First-principles data

- Pb$_{4}$SnSSe$_{4}$ [R3m, No. 160]: hybrid DFT (HSE06) calculated band gap 0.5 eV
- Ti3TaCoAl5 [P4mm]: r2SCAN+rVV10 calculated band gap 0.0 eV
- ScMnPt$_{2}$ [I4/mmm, No. 139], (100)-oriented surface, 8.2 Å slab: DFT (r2SCAN) calculated band gap 0.0 eV
- TiTa$_{8}$ [I4/mmm, No. 139], (100)-oriented surface, 14.7 Å slab: HSEsol calculated band gap 0.0 eV
- CaWO4 [P2/c]: hybrid DFT (HSE06) calculated band gap 4.9 eV
- RhCo [P$\bar{3}$m1, No. 164], (11$\bar{2}$0)-oriented surface, 7.8 Å slab: DFT (r2SCAN) calculated band gap 0.0 eV
- ordered BaSn$_{0.5}$Ge$_{0.5}$ [Amm2, No. 38], (010)-oriented surface, 10.3 Å slab: hybrid DFT (HSE06) calculated band gap 0.0 eV
- WCr$_{8}$ [I4/mmm, No. 139], (110)-oriented surface, 6.1 Å slab: r2SCAN+rVV10 calculated band gap 0.0 eV